Simulation summary

[r²SCAN+D3(BJ)] Pt3Sn2S2Se8 (P3m1, #156), Te-for-S substitution (Te_S) (next to 3 Pt), site fraction 1/6: substitution energy = 0.08 eV